Calculated properties

- rutile TiO2 in P42/mnm, Ce on Ti's site: r2SCAN with HSE06 band edges (remark: a further charge may be stable; not checked against measurements) highest stable defect charge state 2 e, lowest thermodynamically stable charge state 0.00 e
- the gas-phase dissociation ICl3 → ICl2 + Cl: PBE0-D3(BJ)//ωB97X-D3(BJ) (remark: not checked against measurements) energy required to break the bond at T = 0 K 1.61 eV